Task: estimate the harmonic transition-state theory on r2SCAN+rVV10//rev-vdW-DF2 result for the reaction Mo((CH3)3CN)2(N(CH3)2)* → Mo((CH3)3CN)(N(CH3)2)* + (CH3)3CN* on Si-terminated hexagonal MoSi2(10-11) (remark: the same calculation in rev-vdW-DF2 missed its lab check on barriers).
Answer: 200 °C forward rate constant, log10(k/s⁻¹) 7.4, 300 °C forward rate constant, log10(k/s⁻¹) 8.3, 400 °C forward rate constant, log10(k/s⁻¹) 9.0 and log₁₀(k_−1/s⁻¹), reverse step, per site with θ = 1 for each reacting adsorbate, T = 300 °C 3.9